- orthorhombic Zr₂MoAl₃ [Cmcm]: r2SCAN elastic shear modulus 85 GPa, Young's modulus of elasticity 212 GPa